| compound | system | method | remark | ground-state IAO charge of In [e] |
|---|---|---|---|---|
| amorphous SiO2 on amorphous InGaZnO4 (model 2) | In atom (bonded to 4 O at 2.03 to 2.17 Å; 3.5 Å from the defect's centre; 1.0 Å into the amorphous InGaZnO4 from the interface) at an O vacancy with 2 N in place of 2 O beside it (charge +6; 4.0 Å into the amorphous InGaZnO4 from the interface) in a stack | HSE06 | one small model of the interface; includes a wider rearrangement of the stack; an unsure alignment; atoms move off their sites; the defect has rebonded away from its first site | 1.33 |
| amorphous HfO₂/amorphous In₂O₃ heterostructure | In atom (bonded to 5 O at 2.13 to 2.23 Å; 4.7 Å from the defect's centre; 6.1 Å into the amorphous In2O3 from the other interface) at N on O's site with added H (charge +6; 4.6 Å into the amorphous In2O3 from the interface) in a stack | HSE06 | one small model of the interface; includes a wider rearrangement of the stack; an unsure alignment; atoms move off their sites | 1.27 |